Calculations on NH2 adsorbed on the Mo(111) surface with RPBE//rev-vdW-DF2 (remark: the same calculation in rev-vdW-DF2 missed its lab check) yield a formation energy (against NH3(g) and H2(g)) of -0.76 eV.
With rev-vdW-DF2//r2SCAN+rVV10, we obtain for the reaction NH2* + APTES → C9H22NO3Si* + NH3 (APTES = (3-aminopropyl)triethoxysilane) on amorphous Si3N4 with 4.3 NH2 and 4.3 NH per nm² (1.16 nm² cell) (remark: not checked against measurements; its edge-sharing tetrahedra may be unusually reactive; one patch of a glass that a learned potential made; the slab has a lower form) a reaction energy (from the separated reactants to the adsorbed products) of -1.18 eV, a reaction energy (from the separated reactants to the separated products) of -0.72 eV and a desorption energy of the gaseous product of 0.46 eV.
Calculations on hexagonal B2V with GGA-PBEsol (remark: not checked against measurements) yield an electron-phonon coupling constant λ of 0.298, a transport electron-phonon coupling constant λ_tr (along a) of 0.366, a transport electron-phonon coupling constant λ_tr (along c) of 0.362 and a logarithmic average phonon energy ω_log of 44.1 meV.
With ωB97M-V//ωB97X-D3(BJ), we obtain for the gas-phase DEA reaction ScF2 + e⁻ → ScF + F⁻ (remark: not checked against measurements; spin-contaminated) a thermochemical threshold energy at 0 K of 3.04 eV.
Calculations on an O atom (bonded to 1 In and 2 Ga; 3.22 Å from the defect) at an O vacancy (charge 0; the missing O was bonded to 1 Ga and 3 Zn; nearest metals Ga at 1.6 Å, Zn at 1.7 Å, Zn at 2.5 Å, Zn at 2.6 Å and Zn at 3.7 Å) in InGaZnO4 in a low-density amorphous state at 5.24 g/cm³ with LAK on r2SCAN geometries (remark: such values missed their lab check; a learned potential made the glass) yield a quadrupole coupling C_Q of ¹⁷O of 4.80 MHz.
With RPBE//rev-vdW-DF2, we obtain for the elementary step CH3CO* + * → CH3C* + O* on Co(0001) an activation barrier from the adsorbed reactant of 0.75 eV.
Calculations on gaseous SiF2(NH3)⁻ (doublet, in loosely held pieces, anion of: amminedifluorosilicon) with ωB97X-D3(BJ) (remark: the ion is at best metastable) yield a shortest Si-F distance of 1.692 Å and a Si-N distance of 3.742 Å.
Calculations on an O atom (bonded to 2 In, 1 Ga and 1 Zn at 1.86 to 2.38 Å) in amorphous InGaZnO_x (In/Ga/Zn molar ratio 2/1/2) (pristine structure from quench run 1) with r2SCAN with semicore states (remark: such values missed their lab check; a learned potential made the glass; the sign means little, as η is near 1) yield a quadrupole coupling C_Q of ¹⁷O of 2.42 MHz.